First-principles data

crystal & case & functional & remark & core-level Mo 3d5/2 binding energy (from the Fermi level, calibrated to one measured line) [eV] & core-level Mo 3d5/2 binding-energy shift (relative to the substrate's own line) [eV] & initial-state part of the Mo 3d5/2 shift (relative to the substrate's own line) [eV] & final-state (screening) part of the Mo 3d5/2 shift (relative to the substrate's own line) [eV] \\
\hline
Mo(110), with half a layer of O in threefold hollows (2×1) & surface Mo atom (bonded to 2 O and 10 Mo, and to O and C of the adsorbate; 1.1 Å below the adsorbate-free surface's top heavy atom) beside reacted tricarbonyl(1,3-cyclohexadiene)ruthenium (split into C8H8O2Ru (on Mo and O) and CO (on Mo)), coverage 0.89 per nm² & r2SCAN ΔSCF on r2SCAN+rVV10 geometries & its lab check passed, but had no case like this; other products may be lower & 228.38 & 0.48 & 0.58 & -0.10 \\